First-principles data

| Formula | Symmetry | Case | Theory | Remark | Result |
|---|---|---|---|---|---|
| baddeleyite (zirconia) | - | zirconium-site iridium, charge state +3, total spin 2, approximate point group C1 | r2SCAN on HSE06 geometries | - | summed spin population Σρ(Ir) 1.52 electrons; summed spin population Σρ(O) 2.48 electrons; summed spin population Σρ(Zr) -0.01 electrons |
| PtSi (platinum silicide) | Pnma, #62 | MnP-type, b < a < c, uniaxial tension along [001], all other stress components relaxed | GGA-PBEsol | in r2SCAN the structure is unstable, or nearly so, even before it's strained | Cauchy stress at 1% tensile strain 1.92 GPa; Cauchy stress at 2.5% tensile strain 4.69 GPa; Cauchy stress at 5% tensile strain 8.91 GPa; Cauchy stress at 7.5% tensile strain 12.4 GPa; Cauchy stress at 10% tensile strain 14.8 GPa; Cauchy stress at 12.5% tensile strain 16.0 GPa |
| melt-quenched amorphous InGaZnO4 (quench rate 270 K/ps) | - | O atom (bonded to 3 In and 1 Ga; 3.01 Å from the defect) at an O vacancy with one H 3.6 Å away (charge -1; as H on metal; the missing O was bonded to 2 In and 1 Ga; the metals nearest to the vacant site are Zn at 1.5 Å, In at 1.9 Å, Zn at 2.1 Å, Zn at 2.6 Å and Ga at 3.0 Å) | LAK on r2SCAN geometries | such values missed their lab check; a learned potential made the glass; metals trap two of the electrons, and in HSE06 such forms are almost never as stable as charge +1; includes a lasting rearrangement of the glass | C_Q (e²qQ/h) of ¹⁷O 1.97 MHz |
| Sn-substituted BP (F-43m, B-site dopant fraction 3.12%, dopant concentration 1.3×10²¹ cm⁻³) | - | periodic dopants in the neutral charge state, lattice vectors of the r2SCAN-relaxed undoped host, spin-orbit effects omitted | TASK on r2SCAN geometries | not checked against measurements | carrier group velocity at the Fermi surface divided by that of the pristine host band, corrected for the array's zone folding 1; retained spectral weight (unfolded band, Fermi surface) 77 %; Sn band character at EF 6.4 %; contribution of the replaced host atom to the band at the Fermi surface before doping 1.2 % |
| rutile SnO2 | P42/mnm | N on O's site next to Sb on Sn's site, charge +1, spin 1/2, about Cs symmetry, nucleus: Sn with 5 O at 2.04 to 2.13 Å and 1 N at 2.14 Å, 2.14 Å from the atom with the most spin | r2SCAN on HSE06 geometries | the isotropic part lacks core polarization | ¹¹⁹Sn isotropic hyperfine parameter 320 MHz; anisotropic part (A∥ − a)/2 of the ¹¹⁹Sn hyperfine interaction 10.3 MHz |
| A-lanthanum oxide | - | oxygen-site nitrogen paired with oxygen-site nitrogen, charge +2, spin 1, on the O site with 6 La at a mean 2.73 Å and the O site with 4 La at a mean 2.39 Å, about Cs symmetry, nucleus: La with 6 O at 2.32 to 2.83 Å and 2 N at 2.61 to 2.93 Å, 2.93 Å from the atom with the most spin | HSE | the isotropic part lacks core polarization | ¹³⁹La A-tensor principal component (smallest in magnitude) -3.15 MHz; intermediate-magnitude principal value of the HFC tensor A(¹³⁹La) -5.46 MHz; principal ¹³⁹La hyperfine coupling of largest magnitude 11.0 MHz |
| free-standing (-111) slab of monoclinic (P21/c) ZrO2 with 6 cation layers | - | bare, Ta_Zr (1) and N_O (1) per 44 Å² cell, both in the first subsurface cation layer | one-shot HSE06 on r2SCAN+rVV10 orbitals and geometries | the same calculation in r2SCAN+rVV10 missed its lab check | Ta dopant segregation energy from the center of the film (negative favors segregation) -0.214 eV per Ta |
| clean anatase TiO2(101) | - | C atom (bonded to 3 H and C; one of 3 alike) of intact adsorbed GaEt3, surface coverage 0.86 nm⁻² | r2SCAN ΔSCF on r2SCAN+rVV10 geometries | not checked against measurements | C 1s chemical shift ΔEb against C with 3 H and one C as neighbours in triethylgallium vapour -0.80 eV; initial-state part of the C 1s shift (relative to C bonded to 3 H and C in gaseous GaEt3) 0.58 eV; final-state effect on the C 1s BE shift relative to C bonded to 3 H and C in gaseous GaEt3 -1.38 eV |
| HF2⁻-induced splitting of Hf(OH)3-OHf(OH)3 (HfO2 model cluster) at its Hf–O bond under aqueous conditions | - | plus 3 explicit H2O, etchant conc. 1 M, route beginning with attachment of the incoming group to the metal | PBE0-D3(BJ)/SMD//B3LYP-D4 | this method missed its lab check; the metal has fewer neighbors than in many solids, so may react far more easily than its film; the metal may hold too few waters; ωB97M-V's barriers on metals are below measured ones; forms with a further bridge, which can be much lower, were left out | Δ‡G at 25 °C (greatest increase from the reactants or any preceding local minimum) 55.4 kJ/mol; log10 of the Eyring rate constant per bond (s⁻¹) at 25 °C and 1 M etchant 3.1 |
| unmodified α-Al2O3(0001) surface | - | reaction AlCl3* + pyridine(g) → AlCl3(py)* (py = pyridine) at a top Al atom (originally bonded to 3 O), 1.37 nm^2 surface supercell | ωB97M-V//r2SCAN+rVV10 | not checked against measurements; a state may be metastable | reaction energy of ligand uptake 1.09 eV |
| (101) surface of α-cristobalite SiO2 with 4.9 Q³ silanols per nm² | - | reaction O-Hf(OiPr)3* → O-HfH(OiPr)2* + Me2C=O (β-hydride elimination; following O-H* + Hf(OiPr)4 → O-Hf(OiPr)3* + iPrOH; the grafted Hf is bonded to one O and one OH of the surface), slab area 1.63 nm² per cell | transition-state theory on rev-vdW-DF2//r2SCAN+rVV10 | not checked against measurements; the products lie above the transition state | log10 of the barrier-crossing rate constant (k in s⁻¹) at 100 °C -7.1; log10 of the barrier-crossing rate constant (k in s⁻¹) at 200 °C -2.8; log10 of the barrier-crossing rate constant (k in s⁻¹) at 300 °C 0.0; log10 of the barrier-crossing rate constant (k in s⁻¹) at 400 °C 2.0 |
| clean AlN(0001)-2×2 with Al adatoms | - | reaction PH3(g) → PH2* + H* (dissociative adsorption; PH2 goes to the Al rest atom and H to the Al adatom) at an adatom and the nearest rest atom (bare Al and bare Al), 1.00 nm² cell | transition-state theory on r2SCAN+rVV10 | this method missed its lab check on barriers; a lower path may exist; one fragment hasn't reached its own site | log10(r/s⁻¹) per free site from the gas at 1 Torr and 1350 °C 4.6; log10(r/s⁻¹) per free site from the gas at 1 Torr and 1600 °C 4.4; common logarithm of the rate coefficient in s⁻¹ for reaction from the adsorbed state at T = 1100 °C 11.1; common logarithm of the rate coefficient in s⁻¹ for reaction from the adsorbed state at T = 1350 °C 11.4; common logarithm of the rate coefficient in s⁻¹ for reaction from the adsorbed state at T = 1600 °C 11.7 |
| amorphous In-Ga oxide (In:Ga = 1:5) | - | O atom (bonded to 1 In and 2 Ga at 1.80 to 2.18 Å), defect-free, quenched sample 3 | r²SCAN | such values missed their lab check; a learned potential made the glass | C_Q (e²qQ/h) of ¹⁷O 4.44 MHz; asymmetry ηQ of the quadrupole coupling tensor 0.66 |
| Al in place of Ni at the Σ3 (111)[1-10] symmetric tilt boundary of CaF2-structure NiSi2 | - | Γ = 1/0.88 atoms/nm² | r²SCAN | not checked against measurements; the solute relaxes over 1 Å off that site | E_seg,min (from a substitutional site in bulk NiSi2, negative if bound) -1.47 eV |
| bare θ-TaN(0001), ending in Ta | - | ordered monolayer of the phosphonic acid C8H19O3P (R-PO(OH)2 → RPO3H* + ½ H2, R = octyl), 1-molecule cell, 4.48 molecules/nm² | optB88-vdW on rev-vdW-DF2 geometries | not checked against measurements; the uncoated surface has a lower, rebuilt form | energy change per molecule on reaction of the gas with the uncoated surface (negative if energy is released) -4.07 eV |
| SiF3CH3 on the Ni/Si-terminated NiSi(010) surface (b < a < c setting) | - | - | r2SCAN+rVV10//rev-vdW-DF2 | the same calculation in rev-vdW-DF2 missed its lab check | adsorption energy, with more negative values meaning stronger binding -0.33 eV; formation energy ΔEf with respect to gaseous CH4, SiH4, HF and H2 -4.45 eV |